DFT results

tetragonal Ni2MoHg (No. 123) by hybrid DFT (HSE06) -> elastic stiffness constant C33 217.3 GPa, elastic stiffness constant C44 83.22 GPa, Voigt-Reuss-Hill Poisson ratio ν_VRH 0.342, longitudinal sound velocity v_l (polycrystalline) 4.644 km s⁻¹, polycrystalline shear wave velocity 2.276 km s⁻¹, Debye temperature from elastic constants 316.2 K